Simulation summary

Calculations on a vacancy–aluminum defect pair (V_O–Al_Y) in C-type Y2O3 (lowest formation energy configuration for each q) with HSE06 (remark: not checked against measurements) yield a minimum principal component of the elastic dipole tensor for q = 0 (positive = expansive) of -10.2 eV, a median of the three elastic dipole tensor eigenvalues for the defect with charge 0 (positive when the crystal tends to expand) of -6.8 eV and a P_1 in the 0 charge state (elastic dipole principal values ordered P_1 ≥ P_2 ≥ P_3, positive for dilatation of the crystal) of -5.8 eV.

Calculations on a Zn atom (bonded to 5 O; 3.22 Å from the defect) at interstitial H (charge -1; as H on metal; nearest metals Ga at 1.5 Å, Ga at 2.6 Å, Ga at 2.6 Å, In at 2.9 Å and Zn at 3.2 Å) in non-crystalline In–Ga–Zn oxide with [In]:[Ga]:[Zn] = 1:4:1 with r²SCAN (remark: such values missed their lab check; a learned potential made the glass; usually not the lowest form at this charge; includes a lasting rearrangement of the glass) yield a ⁶⁷Zn C_Q of 23.4 MHz and an EFG asymmetry parameter η of 0.08.

With PBEsol (partly with r²SCAN force constants) + T-matrix and Boltzmann transport, we obtain for interstitial Ta in wurtzite GaN (P63mc) (charge +3, no free-carrier scattering, 1e20 defects/cm³) (remark: the same calculation in r2SCAN missed its lab check on dopants that give free carriers; the defect's scattering is probably a little low; rough, as a distortion around the defect is nearly unstable) a mean phonon-defect scattering rate at 1 THz (force-constant perturbation only) of 5.1 ns⁻¹, a mean phonon-defect scattering rate at 1.5 THz (force-constant perturbation only) of 130 ns⁻¹, a mean phonon-defect scattering rate at 2 THz (force-constant perturbation only) of 130 ns⁻¹, a mean phonon-defect scattering rate at 3 THz (force-constant perturbation only) of 130 ns⁻¹, a mean phonon-defect scattering rate at 4 THz (force-constant perturbation only) of 140 ns⁻¹ and a mean phonon-defect scattering rate at 6 THz (force-constant perturbation only) of 160 ns⁻¹.

Calculations on a Cl atom (bonded to 2 Zn of the surface) of reacted SiMe3Cl (split into C3H9Si (on F) and Cl (on Zn)) on wurtzite ZnO(10-10) face after fluorination to 11.9 F atoms per nm² (surface coverage 0.75 nm⁻²) with r²SCAN ΔSCF on r²SCAN+rVV10 geometries (remark: its lab check passed, but had no case like this; the surface is metastable, as it has a lower form; other products may be lower) yield a binding energy E_b of the chlorine 2p3/2 level with respect to the vacuum level of the surface without adsorbates (calibrated to one measured line) of 205.15 eV.

With HSE06, we obtain for F on O's site next to N on O's site in cubic Sc2O3 (Ia-3) (in its lowest form at each charge) (remark: not checked against measurements) a transition level ε(−/0) measured from the VBM of 5.58 eV, a pressure derivative of the (0/-1) level position above the valence-band maximum of 21 meV/GPa and a pressure coefficient of E_C − ε(0/-1) of -13 meV/GPa.

With r²SCAN on HSE06 geometries, we obtain for scandium incorporated on the tin sublattice in rutile SnO2 (P42/mnm, #136) (charge +1, spin 1, about C2v symmetry, nucleus: Sn with 6 O at 2.00 to 2.18 Å, 2.18 Å from the atom with the most spin, mean of 2 alike) a Voronoi spin population of the atom of -0.007 electrons.

Calculations on pyridine adsorbed on β-Si3N4(0001) with 6.0 Si-H and 6.0 NH per nm² (non-dissociative adsorption, θ = 0.67 nm⁻²) with r²SCAN+rVV10 in VASP (remark: not checked against measurements) yield an electronic adsorption energy ΔE_ads, exothermic negative of -0.50 eV.

Calculations on the recoil ejection of In from the surface of bare InP(110) (kick along the outward normal to the In atom, which has 3 In-P bonds to the surface and lies 0.64 Å below the highest atom, 1.47 nm² cell at 0 K, one trajectory after a recoil of 6.812 eV) with r²SCAN molecular dynamics yield a PE gain (t = 16.02 fs) of 0.56 eV, a PE gain (t = 33.39 fs) of 1.51 eV, a PE gain (t = 49.52 fs) of 2.41 eV, a PE gain (t = 71 fs) of 3.01 eV, a PE gain (t = 93.94 fs) of 3.35 eV and a PE gain (t = 114.25 fs) of 3.64 eV.

Calculations on a Zn atom (bonded to 4 O; 4.00 Å from the defect) at an O vacancy with one H 2.1 Å away (charge -1; as H on metal; the missing O was bonded to 1 Ga and 2 Zn; the metals nearest to the vacant site are Ga at 1.5 Å, Zn at 1.6 Å, Zn at 1.9 Å, Ga at 3.3 Å and Zn at 3.4 Å) in non-crystalline In–Ga–Zn oxide with [In]:[Ga]:[Zn] = 1:1:4 with LAK on r²SCAN geometries (remark: such values missed their lab check; a learned potential made the glass; it may ionize in a larger cell; metals trap two of the electrons, and in HSE06 such forms are almost never as stable as charge +1) yield a ⁶⁷Zn C_Q of 13.9 MHz.

Calculations on the reaction cyclo[CH(SiI3)CHCHCHCH]* → (Cp)* + SiI3* on Ni/Si-terminated NiSi(010) (axes b < a < c) with harmonic transition-state theory on optB88-vdW//rev-vdW-DF2 (remark: the same calculation in rev-vdW-DF2 missed its lab check on barriers; an adsorbate has partly split) yield a 300 °C reverse rate constant per site at unit coverages, log10(k/s⁻¹) of -4.5.

With ωB97M-V//ωB97X-D3(BJ) (ωB97X-V for some structures), we obtain for the reactant complex of the gas-phase ligand exchange WH3(O)F + AlH3 → WH4(O) + AlH2F (singlet) (remark: not checked against measurements) a ΔH_298 with respect to the isolated reactants of -132.4 kJ/mol.

With r²SCAN on HSE06 geometries, we obtain for magnesium incorporated on the aluminum sublattice in theta-Al2O3 (charge +1, spin 1, on the Al site with 6 O at a mean 1.93 Å, about Cs symmetry, nucleus: O with 3 Al at 1.77 to 1.87 Å, 2.62 Å from the atom with the most spin, mean of 2 alike) a C_Q(¹⁷O) of 3.18 MHz and a Voronoi spin population of the atom of 0.077 electrons.